According to HSE06, Pb on Mg's site in Mg3CdTe4 (P-43m) (an ordered alloy) has an emission FWHM at 300 K for electron capture in charge state +1 of 0.28 eV.